1. hexagonal Co2Ge (P63/mmc): GGA-PBEsol density of states within about 0.2 eV of the Fermi energy 1.067 states/eV per atom
2. cubic Gd-Au-Mg compound GdAu2Mg (Fm-3m): PET-OMat-S (machine-learned potential) bulk modulus 75 GPa
3. hexagonal Y-Ru-Al-Sn compound YRu3AlSn (P6/mmm): optPBE-vdW ΔH_f -0.23 eV per atom
4. hexagonal magnesium aluminum boride MgAlB4 (P6/mmm): WC density of states within about 0.2 eV of the Fermi energy 0.114 states/eV per atom